Computed values

1. Ca₂RuAgO₆ [R3], K_Ca (site 1 of 2), 1/14 substitution: MS-B86bl total spin magnetic moment of the cell 6 μB, maximum spin magnetic moment on a single atom 1.353 μB
2. VB2F8 [C2/m], neutral Li interstitial, 33-atom cell: r²SCAN+rVV10 total spin magnetic moment of the cell 10 μB, maximum spin magnetic moment on a single atom 2.733 μB
3. lutetium tantalate [P2/c], P_O (4-fold site), 1/16 substitution: Hartree-Fock total spin magnetic moment of the cell 1 μB, maximum spin magnetic moment on a single atom 0.576 μB
4. In7GaSe8, neutral In vacancy (site 1 of 3) in a sheet, 32-atom cell: GGA-PBEsol (remark: doubtful) total spin magnetic moment of the cell 0.333 μB, maximum spin magnetic moment on a single atom 0.042 μB
5. PbFCl-type BaFI, S_F, 1/8 substitution: r²SCAN total spin magnetic moment of the cell 0.998 μB, maximum spin magnetic moment on a single atom 0.388 μB
6. thortveitite-type indium disilicate, Ga_Si, 1/8 substitution: optB86b-vdW+U total spin magnetic moment of the cell 0.999 μB, maximum spin magnetic moment on a single atom 0.348 μB
7. silver thiophosphate [Pmn2₁], Cr_Ag (site 1 of 2), 1/12 substitution: r²SCAN total spin magnetic moment of the cell 5 μB, maximum spin magnetic moment on a single atom 3.891 μB
8. Cs₃KAu₂P₂ [Pm], V_P⁰ (site 1 of 2), 32-atom supercell: r²SCAN+D4 (remark: doubtful: the moment doesn't fit the electron count, so bands are partly filled on this k-mesh) total spin magnetic moment of the cell 0.501 μB, maximum spin magnetic moment on a single atom 0.024 μB
9. InAlTe₃ [Cc], Cd_Al, 1/6 substitution: LDA (remark: doubtful) total spin magnetic moment of the cell 0.012 μB, maximum spin magnetic moment on a single atom 0.003 μB
10. ScInAl₂N₄ [Pmm2], Cd_Al (site 1 of 2), 1/8 substitution: r²SCAN (remark: doubtful) total spin magnetic moment of the cell 0.407 μB, maximum spin magnetic moment on a single atom 0.064 μB
11. Tl3CO3F [P63/m], B substituting for C, 1 in 4: r²SCAN (remark: doubtful: the moment doesn't fit the electron count, so bands are partly filled on this k-mesh) total spin magnetic moment of the cell 0.875 μB, maximum spin magnetic moment on a single atom 0.177 μB
12. ZrCoZn [P31m], Au_Co (9-fold site), 1/9 substitution: GGA-PBEsol (remark: doubtful) total spin magnetic moment of the cell 0.900 μB